First-principles data

* monoclinic InGaZnO4 (IGZO) (space group P2/m, no. 10), substitutional Ir impurity at the Ga site, Ga and Zn ordered in rows, charge +1, spin 1/2, about Cs symmetry, nucleus: In with 6 O at 2.16 to 2.23 Å, 5.0 Å from the atom with the most spin, mean of 2 alike: r2SCAN on HSE06 geometries e²Qq/h of ¹¹⁵In 178 MHz, Voronoi spin population of the atom 0.000 electrons